Calculated properties

With r²SCAN, we obtain for the Zr-Fe-Ru compound Zr2FeRu in Fm-3m a largest spin moment within a sphere of 1.50 μB.
With r²SCAN, we obtain for the Ru-Rh-Pt compound RuRhPt6 in C2/m a states at Fermi level with spin-orbit coupling of 1.34 per eV per atom and a cohesive energy with spin-orbit coupling of 5.29 eV/atom.
Calculations on Ca3Ir2Ge2 (calcium iridium germanide) in Pbcm with r²SCAN yield a nearest neighbours (Ir–Ge) of 2.49 Å, a nearest neighbours (Ca–Ir) of 2.94 Å and a nearest neighbours (Ca–Ge) of 2.98 Å.
With r²SCAN, we obtain for Mg3Si2 in P4/mbm a unscreened plasma energy of free electrons of 5.58 eV, a least unscreened plasma energy over polarisations of 4.50 eV, a lowest plasmon of 2.01 eV, a width of clear window above plasmon of 0.00 eV, a sunlight absorbed by an opaque piece of 39 % and a daylight through a 10 nm film of 17 %.